Calculated properties

[PBEsol+D3(BJ)] As4Se3O4 in Amm2: DOS near EF (about ±0.4 eV) = 0.093 states/eV per atom
[SevenNet-l3i5 (machine-learned potential)] CoIr₂ in I4/mmm, #139: heat of formation = 0.0 eV per atom
[MS2] LiC₂HO₂ in P-1, #2: calculated min. direct gap = 3.687 eV
[r2SCAN+SOC] TiS2I2 in C2/m, sheet, 2 layers: electron affinity = 5.1 eV
[r2SCAN meta-GGA] Sc2HfIr3 in P4/mmm, (110) surface, 8.8 Å film (remark: doubtful): DOS near EF (about ±0.2 eV) = 0.686 states/eV per atom
[HSE06 hybrid DFT] Al₂MgGeN₄ in Pm, #6, arsenic substitutional on nitrogen (next to 1 Al, 1 Ge and 2 Mg), 1 out of 16: substitution energy = 4.7 eV
[r2SCAN meta-GGA] Ga₃TiO₆ in R3, #146: total magnetic moment per atom = 0.1 Bohr magnetons per atom
[r2SCAN-L] TaNb3Al12 in P2/m, Ge substituting for Al (site 1 of 6), 1 in 24 (remark: doubtful: it includes the strain energy of another functional's geometry): substitution energy = 0.8 eV
[r2SCAN+D3(BJ)] SnZrS₃Se in Cm, #8, bromine substitutional on sulfur (site 4 of 6), Br doping level: 8.33%: length of lattice vector a = 24.99 Å, cell length b = 3.707 Å, lattice parameter c = 6.538 Å, doped-site bond distance d_avg, averaged over the 3 nearest neighbours = 2.856 Å, ΔV_atom/V_atom = 2.012 %
[r2SCAN+D3(BJ)] Tl2O2ClBr in Pmm2, sheet, 1 layer (remark: doubtful): hole conductivity effective mass (directional harmonic mean) = 0.747 m₀
[PET-OMat-S (machine-learned potential)] body-centered cubic vanadium, (001) facet, 10.4-Å-thick slab: surface energy = 2.4 J m⁻² [experiment: V (bcc, Im-3m): mean surface energy 2.5 J/m²]
[HSE06 hybrid DFT] InTi₃N in C2/m, #12, lead substitutional on indium, 1 out of 6: DOS near EF (about ±0.4 eV) = 0.455 states/eV per atom
[PET-MAD-S 1.6 (machine-learned potential)] InGaAl₆As₆BiSb in Cm, #8: heat of formation = -0.4 eV per atom
[r2SCAN+SOC] Rb2ReI6 in Fm-3m, (111) surface, 6.5 Å film (remark: not the ground state): IP = 5.7 eV
[PET-OMAD-S (machine-learned potential)] BiSnAu₂ in Pmmn, #59: volume per atom = 24 Å^3/atom
[SCAN+rVV10] ordered Ge₀.₅Si₆.₅C in Cm, #8: DOS near EF (about ±0.4 eV) = 0.084 states/eV per atom
[PET-OMat-S (machine-learned potential)] AlFeO₄ in I4₁md, #109 (remark: not the ground state; without LO-TO splitting): highest phonon wavenumber at q = 0 (without LO–TO splitting) = 682 cm-1
[HSEsol] Bi₃La₈Te₄Se in R-3m, #166, neutral lanthanum-site vacancy (next to 3 Bi and 3 Te), 32-atom simulation cell: DOS near EF (about ±0.4 eV) = 0.374 states/eV per atom
[GGA-PBEsol] AgPt₂Zr in I4/mmm, #139, copper substitutional on platinum, 1 out of 16: DOS near EF (about ±0.4 eV) = 0.360 states/eV per atom
[AM05] SnPb₄Se₅ in Immm, #71: calculated band gap Eg = 0.2 eV
[rVV10] ordered W₀.₆Mo₀.₄S₁.₄Se₀.₆ in Cm, #8, nitrogen substitutional on sulfur (site 5 of 7), 1 out of 14 (remark: doubtful): substitution energy = 1.5 eV
[r2SCAN meta-GGA] Cu₅Ag₃ in P4mm, #99: DOS near EF (about ±0.4 eV) = 0.276 states/eV per atom
[HISS] NiCs₂Cl₅ in I4mm, #107, (100) facet, 7.2-Å-thick slab: IP = 7.9 eV
[PET-OMat-S (machine-learned potential)] PdNi₂PtLa₄ in Pmm2, #25: isotropic aggregate VS = 1.227 km s⁻¹, θD from elastic constants = 142.8 K